DFT results

formula & symmetry & theory & V/N [Å^3/atom] \\
\hline
trigonal Bi$_2$La$_3$Te & #164 & MACE-MPA-0 (machine-learned potential) & 36.2 \\
CsRbAuP & Ama2 & PET-OMat-S+D3(BJ) (machine-learned potential) & 32.4 \\